Simulation summary

Crystal  Symmetry  System  Functional  Remark  ΔH_f [eV per atom]  measured
Bi2O2BrCl  Imma  -  MACE-MPA-0+D3(BJ) (machine-learned potential)  -  -1.50  -
Zr3C2  R3m, no. 160  -  DFT (PBEsol)  -  -0.79  -
RbCs5O6  Imm2, no. 44  -  DFT (PBEsol)  -  -1.12  -
MnFe3Co4B4  Amm2  -  r2SCAN meta-GGA  doubtful: it includes the strain energy of another functional's geometry  -0.20  -
BiSn2Sb3Te8  Pm, no. 6  -  rev-vdW-DF2  -  -0.20  -
PtSeS  P21/c, no. 14  -  DFT (PBE)  doubtful: it relaxed to a cell whose proportions differ from the given one's by over 8%  -0.26  -
AuInSb  Amm2  -  r2SCAN meta-GGA  -  -0.10  -
CuAl  C2/m, no. 12  -  DFT (PBE)  -  -0.14  CuAl (η2, C2/m): formation enthalpy -0.207 eV/atom
CuAgAs2S2  Pmn21, no. 31  -  DFT (PBE)  -  -0.12  -
Ge3Si  P3m1, no. 156  -  optB88-vdW  doubtful: it includes the strain energy of another functional's geometry  0.04  -
MgCdZn2O4  Amm2  -  r2SCAN+D3(BJ)-ATM  doubtful: it includes the strain energy of another functional's geometry  -1.77  -
Al2In2P3As  Cm, no. 8  -  r2SCAN+D3(BJ)  doubtful: it includes the strain energy of another functional's geometry  -0.52  -
Sn2Hf2SeS3Te4  -  2D slab  PET-OMat-S (machine-learned potential)  -  -0.63  -
In4La3Ca  I4mm, no. 107  -  DFT (PBEsol)  -  -0.54  -
Ti2S3O  Amm2, no. 38  -  SevenNet-l3i5 (machine-learned potential)  -  -1.57  -
NiCoHfSi2  I-4m2, no. 119  -  RPBE  doubtful: it includes the strain energy of another functional's geometry  -0.66  -